First-principles data

r2SCAN+rVV10 gives a gain peak (mostly the O-H stretch of weakly hydrogen-bonded OH bonded to Al) in the infrared difference spectrum (after less before, reacting groups only, field normal to the surface, 20 cm-1 line width) of the step O-H* + HfCl4 → O-HfCl3* + HCl on hydroxylated α-Al2O3(1-102), with 4.1 terminal OH and 4.1 bridging OH per nm² (1.2 nm² cell) (remark: not checked against measurements; the product may have lower forms) a ΔIIR gained per cell (equal-height single line) of 8.4 km/mol.
LC-ωPBE-D3(BJ)/SMD//B3LYP-D4 gives water attack on cluster-modeled HfO2 (Hf(OH)F2-OHf(OH)3) with Hf-O bond rupture in aqueous solution (hydrolysis pathway, in pure water, 3 extra water molecules treated explicitly) (remark: this method missed its lab check; includes the metal's uptake of water; the metal may hold too few waters; forms with a further bridge, which can be much lower, were left out) a ΔG of the reactant complex vs. separated reactants (25 °C) of -130.1 kJ/mol, a ΔG(separated reactants → TS) at 25 °C for Hf–O rupture of -68.0 kJ/mol and a Gibbs free energy change from the separated reactants to the product complex at 25 °C of -87.9 kJ/mol.
r2SCAN meta-GGA gives an O vacancy with added NH near the interface of Al2O3 on GaN(0001) (a-Al2O3/GaN(0001) Ga-face, interface 1, 0.8 Å into the a-Al2O3) (remark: one site in one model; shallow levels aren't counted) a charge state stable throughout the band gap of GaN of 0.00 e.
r2SCAN on HSE06 geometries predicts that the Hf_La–V_La center in A-La2O3 (charge +1, spin 1/2, about C1 symmetry, nucleus: La with 7 O at 2.27 to 2.82 Å, 2.63 Å from the atom with the most spin) (remark: a lower, rearranged state exists) has a spin density integrated over the atom's Voronoi cell of -0.005 electrons.
r2SCAN with HSE06 band edges predicts that a Pb_Sc center in cubic Sc2O3 (substitutional 8a site bonded to 6 O, mean bond length at the site 2.12 Å, chemical-potential limit that minimises the formation energy, μ_Pb − μ_Pb(elemental) = -1.39 eV, μ_Sc − μ_Sc(elemental) = -8.01 eV) (remark: not checked against measurements) has a defect formation energy of the +1 charge state for EF at the valence band edge of -1.33 eV, a defect formation energy of the 0 charge state for EF at the valence band edge of 1.70 eV, a defect formation energy of the -1 charge state for EF at the valence band edge of 4.37 eV and a formation energy for EF in the middle of the band gap of 1.51 eV.
DFT-LDA gives a stack of two MoSSe monolayers with opposing dipoles (Se-Mo-S/S-Mo-Se) in the AbA BcB arrangement (εxx = εyy = +2%, atomic planes listed from the bottom, A/B/C for anions and a/b/c for cations) (remark: not checked against measurements) an interlayer spacing d (between the facing atomic planes) of 2.810 angstrom, a change in electrostatic potential from the bottom vacuum to the top vacuum of -107.9 mV, an interlayer shear mode (SM) frequency for rigid layers of 23.5 cm^-1, a rigid-layer breathing mode frequency of 36.2 cm^-1, an energy separation of the two uppermost valence bands at the K point of 114 meV and a difference in mean electrostatic potential at the atomic sites (upper layer minus lower) of -105.8 mV.
r2SCAN meta-GGA gives a Zn atom (bonded to 4 O; 2.49 Å from the defect) at interstitial H (charge -1; as a hydroxyl; nearest metals Zn at 2.5 Å, Zn at 2.5 Å, Zn at 2.6 Å, Zn at 2.7 Å and In at 2.9 Å) in amorphous In-Zn mixed oxide with a molar In-to-Zn ratio of 1:5 (remark: such values missed their lab check; a learned potential made the glass; it may ionize in a larger cell; metals trap two of the electrons, and in HSE06 such forms are almost never as stable as charge +1; includes a lasting rearrangement of the glass) a ⁶⁷Zn quadrupole coupling C_Q (eQV_zz/h) of -20.6 MHz and an asymmetry ηQ of the quadrupole coupling tensor of 0.81.
binary-encounter-Bethe (BEB) theory on G0W0 levels//ωB97X-D3(BJ) predicts that gaseous CoF2 (name: cobalt difluoride) (remark: not checked against measurements) has a σ_ion (total, electron impact, 100 eV) of 5.89 Å², a σ_ion (total, electron impact, 200 eV) of 5.62 Å², a σ_ion (total, electron impact, 500 eV) of 3.92 Å² and a σ_ion (total, electron impact, 1000 eV) of 2.57 Å².
r2SCAN meta-GGA predicts that Pd hopping between interstitial positions in hafnon (HfSiO4) (path: the lowest for long-range travel along one line, charge 0) (remark: not checked against measurements) has an activation barrier for hopping of 0.10 eV, a pressure derivative of the migration barrier, dE_m/dP of -0.4 Å³, a dE_m/dε for in-plane biaxial strain, (001) plane (ε > 0 in tension) of 0 meV/% and a slope of the hopping barrier versus tensile strain for uniaxial loading along [100] of 0 meV/%.
BEEF-vdW on rescaled rev-vdW-DF2 geometries gives interstitial H in the Ru(10-11) subsurface (H coverage 10.6 atoms/nm² (7 per cell), most weakly bound atom at its most stable site 2.15–4.3 Å below the surface, the rest staying adsorbed) (remark: the same calculation in rev-vdW-DF2 missed its lab check on pure metals) a relative energy vs. surface H of 0.87 eV.
r2SCAN meta-GGA predicts that an O atom (bonded to 2 Ga and 1 Zn; 3.55 Å from the defect) at an O vacancy with one H 2.5 Å away (charge -1; as H on metal; the missing O was bonded to 1 In and 2 Zn; the metals nearest to the vacant site are Zn at 1.2 Å, In at 1.9 Å, Zn at 2.8 Å, Ga at 3.1 Å and Ga at 3.4 Å) in low-density amorphous structure of InGaZnO4 at 5.24 grams per cubic centimetre (remark: not checked against measurements; a learned potential made the glass; metals trap two of the electrons, and in HSE06 such forms are almost never as stable as charge +1; without the cell's charged background, about 0.2 eV higher per unit of positive charge; with the core hole its sign may differ) has an initial-state O 1s core-level binding energy shift relative to the O average in the defect-free film of 0.47 eV and a defect-induced initial-state shift in the O 1s binding energy of the same atom of 0.51 eV.
DD-PBE0 on HSE06 geometries predicts that the Be_Al–Sc_Al center in AlN (charge 0, spin 1/2, about C1 symmetry, nucleus: N with 3 Al at 1.88 to 1.89 Å, with the most spin) has an isotropic ¹⁴N hfcc of 22.3 MHz, a ¹⁴N anisotropic hyperfine constant b (A∥ = a + 2b) of 35.5 MHz, a ¹⁴N quadrupole coupling constant e²qQ/h of 5.68 MHz and a spin density integrated over the atom's Voronoi cell of 0.768 electrons.
r2SCAN meta-GGA gives an O atom (bonded to 4 Zn; 3.44 Å from the defect) at an O vacancy (charge 0; the missing O was bonded to 1 Ga and 3 Zn; nearest metals Zn at 1.4 Å, Ga at 1.6 Å, Zn at 2.4 Å, Zn at 2.6 Å and Zn at 3.3 Å) in amorphous In-Ga-Zn oxide (In:Ga:Zn = 1:3:6) (remark: not checked against measurements; a learned potential made the glass; includes a lasting rearrangement of the glass; with the core hole its sign may differ) an initial-state O 1s core-level binding energy shift relative to the O average in the defect-free film of 0.02 eV and a defect-induced initial-state shift in the O 1s binding energy of the same atom of -0.10 eV.
HSE06 hybrid DFT gives the S_O–Sn_Si center in low quartz (SiO2) (spin magnetic moments of 1 and 0 μB in charge states +1 and 0, respectively) (remark: such values missed their lab check) a PL band width W(0 K) for electron capture by the +1 state of 0.57 eV.
r2SCAN meta-GGA predicts that InP (F-43m) with 6.25% of the In atoms replaced by Hg (1.2×10²¹ cm⁻³) (periodically arranged neutral impurities, cell dimensions from r2SCAN+rVV10 for the undoped crystal, no spin-orbit interaction) (remark: not checked against measurements) has a depth of the Fermi level below the VBM of 0.241 eV and a distance of the Fermi level below the bottom of the conduction band of 1.191 eV.
DD-RSH-CAM gives a B_Al center in Al4Sb3As in P-43m (alloy with an ordered atomic arrangement) an only stable charge state of 0.00 e.